First-principles data

When Cd replacing Ca in cubic CaCsCl3 (1 in 7) is calculated with PET-MAD-S 1.6+D3(BJ) (machine-learned potential), the substitution energy is 4.2 eV. When Pb substituting for In in zinc-blende InAs (F-43m) (1 in 16) is calculated with PET-OMAD-S+D3(BJ) (machine-learned potential), the substitution energy is 1.1 eV. When Ga replacing Al (3-fold site) in Al2NP (P3m1) (under -0.5% of biaxial strain in the (0001) plane (on the ordered crystal's own axes), 1 in 18) is calculated with PET-OMat-S (machine-learned potential), the substitution energy is 1.2 eV. We ran GGA-PBE on Ta replacing Nb in CuNb (P63/mmc) (1 in 16) (remark: doubtful: it includes the strain energy of another functional's geometry) and found that its substitution energy is 0.0 eV. When Pb replacing Ga in GaIn3N4 (P3m1) (1 in 4) is calculated with PBE+D3 (remark: doubtful: it includes the strain energy of another functional's geometry), the substitution energy is 2.3 eV. We ran PBE+rVV10L on Zn replacing Ga (site 2 of 4) in Ga4SeS3 (P1) (1 in 16) (remark: doubtful: it includes the strain energy of another functional's geometry) and found that its substitution energy is 0.8 eV. We ran GGA-PBEsol on Ge replacing Al (site 1 of 5) in Al5InN6 (P3m1) (1 in 20) and found that its substitution energy is 3.3 eV. When Y substituting for Zr in rutile-type ZrO2 (P42/mnm) (1 in 8) is calculated with GGA-PBEsol, the substitution energy is 2.4 eV.